* ScHfN (No. 187), under an applied pressure of 2.5 GPa: DFT-PBEsol electronic density of states near the Fermi level (within about 0.2 eV) 0.368 states/eV per atom
* Ru9Pt (No. 187), under an applied pressure of 5 GPa: LAK electronic density of states near the Fermi level (within about 0.2 eV) 0.833 states/eV per atom
* CsCl-type IrAl, +0.75% axial strain in the [001] direction: DFT-PBEsol (remark: doubtful: the average over energy may be far from the value at the Fermi level itself, and can even change the other way) electronic density of states near the Fermi level (within about 0.2 eV) 0.332 states/eV per atom
* Y2N3 (No. 164): DFT-PBEsol electronic density of states near the Fermi level (within about 0.2 eV) 1.243 states/eV per atom